Simulation summary

Q: What does r²SCAN give for the scandium iron gold carbide Sc2FeAuC (P4/mmm, tetragonal)?
A: The mean Sc Bader volume is 10.4 Å³, the mean Fe Bader volume is 14.3 Å³, the mean Au Bader volume is 29.2 Å³ and the mean C Bader volume is 13.4 Å³.

Q: What does r²SCAN give for YSiB (P-6m2, hexagonal)?
A: The mean Y Bader volume is 14.9 Å³, the mean Si Bader volume is 13.4 Å³ and the mean B Bader volume is 17.0 Å³.

Q: What does r2SCAN+rVV10 give for Nb2SiTe4 (P-1, triclinic)?
A: The mean Nb Bader volume is 14.8 Å³, the mean Si Bader volume is 16.1 Å³ and the mean Te Bader volume is 33.8 Å³.

Q: What does r²SCAN give for MgZrCoPt intermetallic (F-43m, cubic)?
A: The mean Mg Bader volume is 5.3 Å³, the mean Zr Bader volume is 13.4 Å³, the mean Co Bader volume is 18.1 Å³ and the mean Pt Bader volume is 28.4 Å³.

Task: estimate the r²SCAN result for Ta2FeIr9 intermetallic (P4/mmm, tetragonal).
Answer: mean Ta Bader volume 11.0 Å³, mean Fe Bader volume 9.3 Å³ and mean Ir Bader volume 15.9 Å³

Q: What does r²SCAN give for Ho2O2(SO4) (holmium oxysulfate) (C2/c, monoclinic)?
A: The mean Ho Bader volume is 13.0 Å³, the mean S Bader volume is 3.2 Å³ and the mean O Bader volume is 12.4 Å³.

Q: What does r²SCAN give for La3PtGa3 intermetallic (C2/m, monoclinic)?
A: The mean La Bader volume is 25.1 Å³, the mean Pt Bader volume is 27.5 Å³ and the mean Ga Bader volume is 25.1 Å³.

Q: What does r²SCAN give for KLa2PtO5 (P4/mbm)?
A: The mean K Bader volume is 18.5 Å³, the mean La Bader volume is 17.8 Å³, the mean Pt Bader volume is 19.6 Å³ and the mean O Bader volume is 13.7 Å³.

Q: What does r²SCAN give for the titanium gallium tin nitride Ti4GaSnN2 (P-6m2, hexagonal)?
A: The mean Ti Bader volume is 9.9 Å³, the mean Ga Bader volume is 21.4 Å³, the mean Sn Bader volume is 24.2 Å³ and the mean N Bader volume is 11.7 Å³.

Task: estimate the r²SCAN result for the hafnium cobalt silicide Hf3Co6Si2 (Im-3m, cubic).
Answer: mean Hf Bader volume 14.7 Å³, mean Co Bader volume 12.1 Å³ and mean Si Bader volume 14.7 Å³

Q: What does r²SCAN give for Li2Tl(CO3)(PO4) (P2_1/m, monoclinic)?
A: The mean Li Bader volume is 3.6 Å³, the mean Tl Bader volume is 15.8 Å³, the mean C Bader volume is 3.5 Å³, the mean P Bader volume is 2.8 Å³ and the mean O Bader volume is 16.5 Å³.

Q: What does r²SCAN give for the potassium iron selenide KFe2Se3 (Cmcm, orthorhombic)?
A: The mean K Bader volume is 23.5 Å³, the mean Fe Bader volume is 12.8 Å³ and the mean Se Bader volume is 35.7 Å³.